HSE06 on r2SCAN+rVV10 geometries gives polar orthorhombic (Pca21) HfO2 with Sr on 3.12% of the cation sites and Ta on 6.25% of the cation sites (stress-free, one quasi-random Hf29Ta2SrO64 cell, lowest unconstrained path found for polarization reversal in 32 formula units) a calculated electronic band gap (at the transition state) of 5.34 eV.

HSE06 on r2SCAN geometries predicts that an O atom (bonded to 3 In; 2.95 Å from the defect) at interstitial H (charge -1; as H on metal; nearest metals Zn at 1.7 Å, In at 1.8 Å, In at 2.6 Å, In at 3.3 Å and Ga at 3.7 Å) in amorphous In-Ga-Zn oxide (In:Ga:Zn = 3:2:1) (remark: such values missed their lab check; a learned potential made the glass; usually not the lowest form at this charge) has a ¹⁷O quadrupolar coupling constant C_Q of 4.60 MHz.

transition-state theory on r2SCAN+rVV10 gives the reaction Ga-O + NH3 → Ga-NH2 + H-O of one molecule with one Ga-O bond in InGaZnO₄ glass (attack on the Ga of one GaO5 unit, at a 1.85 Å bond selected for a low-lying product, leaving O shared by 1 Ga and 2 In at 97° and 150° to that bond) (remark: not checked against measurements; a learned potential made the glass; other bonds change too; includes the molecule's move from another atom, where it may react more easily; the attacked bond doesn't fully break; no tunnelling or back reaction) a log₁₀ A (pre-exponential factor A in s⁻¹, with zero-point correction, 25 °C) of 14.9, a log₁₀ A (pre-exponential factor A in s⁻¹, with zero-point correction, 400 °C) of 13.9 and a log₁₀ A (pre-exponential factor A in s⁻¹, with zero-point correction, 900 °C) of 13.6.

ωB97M-V/SMD//B3LYP-D4 gives SiGe oxide etching by OH⁻(aq) (cluster Ge(OH)F₂-OSiH₃, Ge-O bond broken) (1 M etchant, 3 more waters treated explicitly, associative channel) (remark: this method missed its lab check) a ΔE_elec of the adduct intermediate Int3 vs. separated reactants of -161.3 kJ/mol, a fourth transition-state electronic energy relative to separated reactants (2×H transfer) of -123.7 kJ/mol, a ΔE_elec of adduct IM4 relative to the isolated reactants of -143.6 kJ/mol, a TS5 electronic energy for the Ge–O scission step referenced to the reactants at infinite separation of -138.2 kJ/mol and an electronic energy of the exit-channel complex relative to the separated-reactant asymptote of -169.1 kJ/mol.

HSE06 on r2SCAN geometries predicts that a Ga atom (bonded to 4 O; 3.21 Å from the defect) at an O vacancy holding one H (charge +1; as H on metal; the missing O was bonded to 1 Ga and 3 Zn; nearest metals Ga at 1.8 Å, Zn at 2.1 Å, Zn at 2.6 Å, Zn at 2.8 Å and Ga at 3.2 Å) in amorphous oxide of Ga and Zn in the atomic ratio 1:5 (remark: such values missed their lab check; a learned potential made the glass) has a ⁷¹Ga NMR quadrupolar coupling parameter C_Q of -11.6 MHz.

HISS predicts that an O vacancy near an interface of the ZrO₂/SiO₂/Si(001) stack (4.7 Å into the amorphous ZrO2 from interface 3, the second interface of SiO2 with ZrO2, at a site bonded to 3 Zr, Fermi level at the VBM of Si, against O2 molecules) (remark: one site in one model; the defect moves or rebonds away from this site; a lower structure may be missing; not checked against measurements) has a ΔEf, charge state +2 of 3.57 eV.

ωB97X-D3(BJ) predicts that the transition state for the gas-phase protolysis reaction SnH₃(CH₃) + H₂ → SnH₄ + CH₄ (on the singlet potential energy surface) has a d(H–C) of the forming bond of 1.40 angstrom and a Mayer bond order between the bond-forming H and C atoms of 0.36.

r2SCAN+rVV10//rev-vdW-DF2 predicts that CH₃C(O)CHCHCHCH* → CH₂C(O)CHCHCHCH* + H* on Pt(111) (remark: not checked against measurements) has a reaction energy with each species adsorbed separately of -0.22 eV.